Task: estimate the rev-vdW-DF2 result for the reaction acac* → CH3C(CH)O* + CH3CO* on Ir(100) (acac: acetylacetonate) (remark: not checked against measurements).
Answer: reaction energy with each species adsorbed separately -0.74 eV

Task: estimate the rev-vdW-DF2 result for the dissociation of adsorbed CH<sub>3</sub>NCH<sub>2</sub> into adsorbed CH<sub>2</sub>NCH<sub>2</sub> and H on Pt(111) (remark: not checked against measurements).
Answer: reaction energy with each species adsorbed separately 0.02 eV

Q: What does HSE06-D3(BJ)//r²SCAN+rVV10 give for the etch step (*O)SiF3 + HF(g) + HF(g) → *OH + HF(g) + SiF4(g) (HF breaking the last Si-O back bond, with a second HF as the proton's relay; once the site has reacted with 2 HF) on α-cristobalite SiO2(101) with 4.9 NH2 per nm² (1.63 nm² cell) (remark: not checked against measurements; the surface is metastable, as it has a lower form)?
A: The net energy change from isolated reactants to isolated products is 0.20 eV, the reaction energy from separated reactants to separated products at the most favorable site found is 0.02 eV and the final-state energy relative to the separated reactants (products still adsorbed) is -0.82 eV.

Task: estimate the PBE0-D3(BJ) on r²SCAN+rVV10 geometries result for the reaction Ge-Se + H2 → Ge-H + H-Se of one molecule with one Ge-Se bond in amorphous GeSe (lowest found in a search over such bonds) (remark: the same calculation in r2SCAN+rVV10 missed its lab check on reaction energies; a learned potential made the glass).
Answer: overall reaction energy from the free gas molecule and guest-free glass to the product (negative if downhill) 0.05 eV

Task: estimate the RPBE//rev-vdW-DF2 result for the reaction Ru(EtCp)2* → Ru(EtCp)* + (EtCp)* on Al/Ru-terminated RuAl(110) (remark: this method puts whole depositions too far uphill).
Answer: reaction energy with each species adsorbed separately -1.18 eV

Task: estimate the RPBE//rev-vdW-DF2 result for the decomposition of *CH<sub>3</sub>OH to *CH<sub>3</sub> and *OH on CO-modified Rh(211) (CO coverage 9.4 nm⁻²) (slab area 1.07 × 10⁻¹⁴ cm² per cell) (remark: not checked against measurements; the layer rearranges into a higher form than its reference, and a lower one may exist).
Answer: reaction energy with each species adsorbed separately 0.77 eV

Task: estimate the HSE06-D3(BJ)//r²SCAN+rVV10 result for the etch step ClF3(g) → ClF (on 1 As) + 2 F (each on 1 Ga) (ClF3 breaking its Cl-F bond) on bare GaAs(110) (1.35 nm² cell) (remark: not checked against measurements; a lower product lies off this path).
Answer: ΔE (separated reactants → product) -3.93 eV

Task: estimate the optB88-vdW//rev-vdW-DF2 result for the reaction HfCpCl3* → HfCl3* + (Cp)* on Si-terminated HfSi(210) (axes b < c < a) (remark: this method puts whole depositions too far uphill).
Answer: reaction energy with each species adsorbed separately -0.06 eV

Task: estimate the r²SCAN on r²SCAN+rVV10 geometries result for the reaction Te-O + H2O → Te-OH + H-O of one molecule with one Te-O bond in non-crystalline TeO<sub>2</sub> (for cleavage of one 2.11 Å bond selected for a low transition-state energy, where the attacked Te has 4 O neighbors and the departing O has 2 Te neighbors, with an Te–O–Te angle of 125°) (remark: the same calculation in r2SCAN+rVV10 missed its lab check on reaction energies; a learned potential made the glass; other bonds change too).
Answer: overall reaction energy from the free gas molecule and guest-free glass to the product (negative if downhill) 0.23 eV

Task: estimate the optB88-vdW//rev-vdW-DF2 result for CF dissociation (CF* → C* + F*) on Ru(0001) with atomic carbon preadsorbed at 3.9 nm⁻² (slab area 1.02 × 10⁻¹⁴ cm² per cell) (remark: not checked against measurements; the layer rearranges into a higher form than its reference, and a lower one may exist; the search may have missed a lower arrangement of the layer).
Answer: reaction energy with each species adsorbed separately 0.28 eV

Task: estimate the r²SCAN+rVV10 result for the reaction Si-Si + NH3 → Si-NH2 + H-Si of one molecule with one Si-Si bond in amorphous SiO_x network with stoichiometry x = 1.75 (represented by Si<sub>40</sub>O<sub>70</sub>) (one bond selected for low TS energy, r = 2.37 Å, CN(attacked Si) = 3 O + 1 Si, CN(leaving Si) = 3 O + 1 Si, angles to the bond at the leaving atom 107°, 110° and 112°) (remark: this method missed its lab check on reaction energies; the glass is a bond-switching model).
Answer: overall reaction energy from the free gas molecule and guest-free glass to the product (negative if downhill) -0.71 eV

Task: estimate the r²SCAN+rVV10//rev-vdW-DF2 result for loss of one H atom from adsorbed HCHO to the surface, forming HCO* and H*, on Si-terminated Mo<sub>5</sub>Si<sub>3</sub>(110) (remark: not checked against measurements).
Answer: reaction energy with each species adsorbed separately 0.31 eV

Q: What does rev-vdW-DF2 give for HfI<sub>2</sub>(ads) → HfI(ads) + I(ads) on HfN(100) with mixed Hf/N termination (remark: this method puts whole depositions too far uphill)?
A: The reaction energy with each species adsorbed separately is 0.73 eV.

Q: What does rev-vdW-DF2//r²SCAN+rVV10 give for the reaction AsH3(g) → AsH2* + H* (dissociative adsorption; AsH2 goes to the As atom and H to the Si atom) at the two atoms of one dimer (bare Si and bare As) on clean Si(001)-2×1 (2.36 nm² cell) (remark: not checked against measurements)?
A: The reaction energy ΔE, separated reactants → product is -1.30 eV.

Task: estimate the HSE06-D3(BJ)//r²SCAN+rVV10 result for the etch step (*Si)(*SiH)2SiH + Br(g) → (*Si)(*SiH)2Si• + HBr(g) (Br• taking H) on Si(110), with one H on each top Si atom (1.25 nm² cell) (remark: not checked against measurements; without the halogen atom's spin-orbit coupling).
Answer: net energy change from isolated reactants to isolated products -0.52 eV and final-state energy relative to the separated reactants (products still adsorbed) -0.85 eV

Q: What does RPBE//rev-vdW-DF2 give for the reaction Si(CH<sub>3</sub>)<sub>3</sub>* → Si(CH<sub>3</sub>)<sub>2</sub>* + CH<sub>3</sub>* on Al/Cu-terminated θ-CuAl<sub>2</sub>(101) (remark: not checked against measurements)?
A: The reaction energy with each species adsorbed separately is 0.32 eV.

Q: What does rev-vdW-DF2 give for SiCl<sub>2</sub>OCH(CH<sub>3</sub>)<sub>2</sub>(ads) → SiClOCH(CH<sub>3</sub>)<sub>2</sub>(ads) + Cl(ads) on Ti<sub>5</sub>Si<sub>3</sub>(0001) with mixed Si/Ti termination (remark: not checked against measurements; the program warned about an electronic state)?
A: The reaction energy with each species adsorbed separately is -1.41 eV.

Q: What does r²SCAN+rVV10 give for the reaction F* + BF2* → BF3 (ligand's removal by a reducing agent's fragment; following BF3 → BF2* + F*; the grafted B is bonded to three Ta of the surface) on clean Ta(110) (slab model with a 1.23 nm² lateral cell) (remark: not checked against measurements)?
A: The energy of reaction to the separated products is 1.80 eV, the reaction energy to the adsorbed products, before desorption is 0.71 eV and the energy cost of desorbing the gaseous product from the surface is 1.09 eV.

Task: estimate the rev-vdW-DF2 result for cleavage of CH<sub>2</sub>NH<sub>2</sub>* into CH<sub>2</sub>NH* + H* on a D0₂₃ ZrAl<sub>3</sub>(110) slab terminated by Al (remark: not checked against measurements).
Answer: reaction energy with each species adsorbed separately 0.26 eV

Q: What does rev-vdW-DF2 give for the reaction Al(Me-amd)I* → Al(Me-amd)* + I* on Al-terminated NiAl(100) (Me-amd: N,N'-dimethylacetamidinate) (remark: this method puts whole depositions too far uphill)?
A: The reaction energy with each species adsorbed separately is -0.20 eV.

Q: What does HSE06-D3(BJ)//r²SCAN+rVV10 give for the reaction Zn(C2H5)2(g) → ZnC2H5* + C2H5* (dissociative adsorption; ZnC2H5 goes to the N rest atom and C2H5 to the Ga adatom) at an adatom and the nearest rest atom (bare Ga and bare N) on clean GaN(000-1) with a 2×2 Ga-adatom reconstruction (slab model with a 1.05 nm² lateral cell) (remark: not checked against measurements)?
A: The reaction energy ΔE, separated reactants → product is -4.01 eV.

Q: What does RPBE//rev-vdW-DF2 give for the reaction TaCp(NH)(CO)2* → TaCp(CO)2* + NH* on N-terminated ε-TaN(10-11) (remark: this method puts whole depositions too far uphill; a pose with a barely broken bond is lower)?
A: The reaction energy with each species adsorbed separately is -0.48 eV.

Q: What does RPBE//r²SCAN+rVV10 give for the reaction GeCl3* → GeCl2* + Cl* (decomposition of an adsorbed fragment; the group's Cl moves to a surface Ge atom that is two bonds from its site, and its Ge atom bonds to a surface Ge atom that is two bonds from its site) at the two atoms of one dimer (Ge-GeCl3 and Ge-Cl) on otherwise clean Si(001)-(2×1) with all first-layer atoms being Ge (slab model with a 2.36 nm² lateral cell) (remark: not checked against measurements)?
A: The reaction energy to the product, at the best site found is -0.31 eV.

Task: estimate the rev-vdW-DF2 result for the reaction SiH3Cl* → SiH3* + Cl* on Si-terminated PtSi(011) (axes b < a < c) precovered with 15.8 Si per nm² (1.58 nm² cell) (remark: not checked against measurements; the surface itself rearranges; the layer rearranges into a lower form than its reference; the search may have missed a lower arrangement of the layer).
Answer: reaction energy with each species adsorbed separately -1.29 eV